Calculated properties

PbWS4 (I41/a), (001) surface, 3.9 Å film by LDA → ionization energy 5.94 eV